Simulation summary

fluorinated monoclinic HfO2(-111), with 18.3 F per nm², recoil ejection of HfF from the surface, kick 25° from the outward normal at a random open azimuth to the group HfF as a whole, which has 3 Hf-O and 4 Hf-F bonds to the surface and whose Hf lies 1.78 Å below the highest atom, 1.31 nm² cell at 0 K, one trajectory after a recoil of 13.0 eV, the departing fragment being the kicked atoms with any ligands that hung on them, less any that have broken away / r²SCAN molecular dynamics (remark: may be off, as the trajectory didn't conserve energy well) / sphere-projected magnetic moment of the leaving fragment at 183.6 fs: 0.00 μ_B / sphere-projected magnetic moment of the leaving fragment at 226.28 fs: 0.00 μ_B / sphere-projected magnetic moment of the leaving fragment at 308.32 fs: 0.00 μ_B / sphere-projected magnetic moment of the leaving fragment at 386.67 fs: 0.00 μ_B
initially bare amorphous InGaZnO4, then modified (added HCl: 6.0 per nm²), recoil ejection of ZnCl from the surface, kick along the outward normal to the group ZnCl as a whole, which has 1 Zn-O and 2 Zn-Cl bonds to the surface and whose Zn lies 1.76 Å below the highest atom, 1.16 nm² cell at 0 K, one trajectory after a recoil of 4.814 eV, the departing fragment being the kicked atoms with any ligands that hung on them, less any that have broken away / r²SCAN molecular dynamics (remark: may be off, as the trajectory didn't conserve energy well; a learned potential made the glass) / sphere-projected magnetic moment of the leaving fragment at 17.8 fs: 0.00 μ_B / sphere-projected magnetic moment of the leaving fragment at 35.8 fs: 0.00 μ_B / sphere-projected magnetic moment of the leaving fragment at 55.3 fs: 0.00 μ_B / sphere-projected magnetic moment of the leaving fragment at 79.3 fs: 0.00 μ_B / sphere-projected magnetic moment of the leaving fragment at 106.3 fs: 0.00 μ_B / sphere-projected magnetic moment of the leaving fragment at 139.3 fs: 0.00 μ_B